Simulation summary

According to PBEsol, a (11-20) slab of Sc2OSSe in P63mc (5.3-Å-thick slab) has a conduction band minimum below the vacuum level of 3.60 eV.
According to HSE06, a two-dimensional (2D) nanosheet of Ge4H has a conduction band minimum below the vacuum level of 3.95 eV.
At the PBE level, a (11-20) slab of Ge6SiC in P3m1 (9.6-Å-thick slab) shows a conduction band minimum below the vacuum level of 4.39 eV.
At the LDA level, a two-dimensional (2D) nanosheet of BiSbSTe2 shows a conduction band minimum below the vacuum level of 4.77 eV.
At the PBE+D3(BJ) level, a sheet of Sb2SeTe2 in Pm (2 layers) (remark: doubtful) shows a conduction band minimum below the vacuum level of 4.60 eV.
At the HSE06@PBE level, a (11-20) slab of CaZn2As2 in P-3m1 (8.4-Å-thick slab) shows a conduction band minimum below the vacuum level of 3.02 eV.
According to PBE, the (111) surface of Ca2OsH6 in Fm-3m (8.3 Å film) has a conduction band minimum below the vacuum level of 1.22 eV.
According to PBE, the (11-20) surface of AlGaN2 in P3m1 (7.9 Å film) has a conduction band minimum below the vacuum level of 3.64 eV.